Computed values

Compound, Symmetry, Case, Functional, Remark, Result
alpha-Al2O3, "R-3c, rhombohedral", "Ir in an interstitial position (Ir_i), charge -2, spin 1/2, about C1 symmetry, nucleus: O with 4 Al at 1.81 to 2.14 Å, 4.48 Å from the atom with the most spin", DD-PBE0 on HSE06 geometries, "a lower, rearranged state exists", "¹⁷O A_iso -9.74 MHz; axial component of the ¹⁷O hyperfine tensor, (A∥ − A_iso)/2 -1.97 MHz; electric quadrupole interaction constant eQV_zz/h of O-17 3.53 MHz; spin-up minus spin-down electron count in the atom's Voronoi cell 0.011 electrons"
m-HfO2, -, "Sc–Si complex (Sc_Hf–Si_Hf), charge -2, spin 1/2, about C1 symmetry, nucleus: O with 1 Si at 1.68 Å, 1 Hf at 2.09 Å and 1 Sc at 2.15 Å, 1.68 Å from the atom with the most spin", r2SCAN on HSE06 geometries, in a test radical the isotropic part was over 25% off the all-electron value, "¹⁷O A_iso -34.5 MHz; axial component of the ¹⁷O hyperfine tensor, (A∥ − A_iso)/2 -8.39 MHz"